We ran PBEsol on r²SCAN+rVV10 geometries on a substrate-free film of 8 cation planes cut parallel to (100) from a halite-type AlN crystal (Fm-3m) ((2×2) cell, 3 H$_{2}$O(ads)/32 Å² on each side) (remark: not checked against measurements; it may have no barrier to the lower form; only metastable) and found that its E − E(bulk P63mc wurtzite + free H$_{2}$O) at 0 K is 67.8 meV per cation.